Calculated properties

optB88-vdW on rev-vdW-DF2 geometries predicts that an ordered monolayer of the carboxylic acid C11H5F17O2 (R-COOH → RCOO* + ½ H2, R = 1H,1H,2H,2H-perfluorodecyl) on pristine Ti(0001) (2.25 molecules per nm², 1 per cell) (remark: this kind of calculation missed its lab check; r2SCAN+rVV10's magnetism here may be an artefact; such changes were mostly too negative; noisy by about 0.05 eV; a carboxylate has bent over, and binds through its carbon too; without spin, though the layer may be magnetic) has a work function change upon coating of -0.90 eV.
r2SCAN+rVV10 on rev-vdW-DF2 geometries gives an ordered monolayer of the carboxylic acid C11H5F17O2 (R-COOH → RCOO* + ½ H2, R = 1H,1H,2H,2H-perfluorodecyl) on pristine Ag(111) (2.32 molecules per nm², 1 per cell) (remark: this kind of calculation missed its lab check; such changes were mostly too negative) a work function change upon coating of 0.62 eV.
optB88-vdW on rev-vdW-DF2 geometries predicts that an ordered monolayer of the thiol C6H5F9S (R-SH → RS* + ½ H2, R = 1H,1H,2H,2H-perfluorohexyl) on pristine Pt(111) (3 molecules per nm², 1 per cell) (remark: this kind of calculation missed its lab check; such changes were mostly too negative; noisy by about 0.05 eV) has a work function change upon coating of -0.89 eV.
optB88-vdW on rev-vdW-DF2 geometries predicts that an ordered monolayer of the alcohol C8H18O (R-OH → RO* + H*, R = octyl, H* on a surface anion) on clean AlN(101̄0) (3.24 molecules per nm², 1 per cell) (remark: this kind of calculation missed its lab check; such changes were mostly too negative) has a WF shift vs. uncoated substrate (flat-band vacuum-level step) of 0.09 eV.
BEEF-vdW on rev-vdW-DF2 geometries gives an ordered monolayer of the phosphonic acid C7H9O3P (R-PO(OH)2 → RPO3H* + ½ H2, R = benzyl) on pristine Co(0001) (3.17 molecules per nm², 1 per cell) (remark: this kind of calculation missed its lab check; such changes were mostly too negative) a work function change upon coating of -1.62 eV.
optB88-vdW on rev-vdW-DF2 geometries gives an ordered monolayer of the silanetriol C2H8O3Si (O-H* + R-Si(OH)3 → O-Si(OH)2R* + H2O, R = ethyl) on 4H-SiC(0001):OH, with a 1:1 ratio of OH to top-layer Si atoms (4.88 molecules per nm², 2 per cell) (remark: this kind of calculation missed its lab check; on the hexagonally stacked one of this polytype's two terraces; such changes were mostly too negative; the silanes aren't cross-linked; the uncoated slab has two close forms, which differ in work function) a WF shift vs. uncoated substrate (flat-band vacuum-level step) of -0.17 eV.
rev-vdW-DF2 predicts that an ordered monolayer of the phosphonic acid C6H7O3P (R-PO(OH)2 → RPO3* + H2, R = phenyl) on pristine Au(111) (4.58 molecules per nm², 2 per cell) (remark: this kind of calculation missed its lab check; such changes were mostly too negative; without the herringbone reconstruction) has a work function change upon coating of -0.22 eV.
rev-vdW-DF2 predicts that an ordered monolayer of the phosphonic acid C11H25O3P (R-PO(OH)2 → RPO3H* + ½ H2, R = undecyl) on pristine Ir(111) (4.49 molecules per nm², 2 per cell) (remark: this kind of calculation missed its lab check; such changes were mostly too negative) has a work function change upon coating of -2.13 eV.
r2SCAN+rVV10 on rev-vdW-DF2 geometries gives an ordered monolayer of the alkyne C8H6 (R-C≡CH → RCC* + ½ H2, R = phenyl) on bare Al(111) (4.84 molecules per nm², 2 per cell) (remark: this kind of calculation missed its lab check; such changes were mostly too negative; a thicker slab binds a little more weakly) a work function change upon coating of -1.17 eV.
rev-vdW-DF2 gives an ordered monolayer of the amine C12H27N (R-NH2 → RNH2*, R = dodecyl) on clean RuAl(110) (3.19 molecules per nm², 2 per cell) (remark: this kind of calculation missed its lab check; r2SCAN+rVV10's magnetism here may be an artefact; such changes were mostly too negative) a work function change upon coating of -2.32 eV.
BEEF-vdW on rev-vdW-DF2 geometries predicts that an ordered monolayer of the amine C12H27N (R-NH2 → RNH2*, R = dodecyl) on bare w-ZnO(101̄0) (4.47 molecules per nm², 3 per cell) (remark: this kind of calculation missed its lab check; such changes were mostly too negative) has a WF shift vs. uncoated substrate (flat-band vacuum-level step) of -2.58 eV.
BEEF-vdW on rev-vdW-DF2 geometries predicts that an ordered monolayer of the amine C10H6F17N (R-NH2 → RNH2*, R = 1H,1H,2H,2H-perfluorodecyl) on bare Ga₂O₃(010) in its β phase (2.91 molecules per nm², 2 per cell) (remark: this kind of calculation missed its lab check; such changes were mostly too negative) has a WF shift vs. uncoated substrate (flat-band vacuum-level step) of -1.33 eV.
r2SCAN+rVV10 on rev-vdW-DF2 geometries predicts that an ordered monolayer of the phosphonic acid C6H2F5O3P (R-PO(OH)2 → RPO3H* + ½ H2, R = pentafluorophenyl) on pristine Mo(110) (3.58 molecules per nm², 2 per cell) (remark: this kind of calculation missed its lab check; such changes were mostly too negative) has a work function change upon coating of -0.96 eV.
BEEF-vdW on rev-vdW-DF2 geometries gives an ordered monolayer of the carboxylic acid C13H26O2 (R-COOH → RCOO* + H*, R = dodecyl, H* on a surface anion) on adsorbate-free rutile-type TiO₂(110) (5.23 molecules per nm², 2 per cell) (remark: this kind of calculation missed its lab check; sensitive to the slab's thickness; such changes were mostly too negative; not every molecule is bonded to the surface; protons moved, so the layer isn't quite the equation's product) a WF shift vs. uncoated substrate (flat-band vacuum-level step) of -1.90 eV.
r2SCAN+rVV10 on rev-vdW-DF2 geometries predicts that an ordered monolayer of the amine C4H11N (R-NH2 → RNH2*, R = butyl) on pristine Ta(110) (5.21 molecules per nm², 2 per cell) (remark: this kind of calculation missed its lab check; such changes were mostly too negative) has a work function change upon coating of -3.18 eV.